Calculated properties

* CaIn2Bi2 (space group I4/mmm): r²SCAN+rVV10 magnitude of CQ(In) 251 MHz, highest ν_NQR(In) 41.9 MHz, Vzz(Bi) 52.3 ×10²¹ V/m², (Vxx − Vyy)/Vzz at the Bi site 0.00, magnitude of CQ(Bi) 534 MHz, highest ν_NQR(Bi) 89.0 MHz
* CrCo₂Pd₆ (space group Fmmm): r2SCAN meta-GGA magnitude of CQ(Co) 37.8 MHz, highest ν_NQR(Co) 7.96 MHz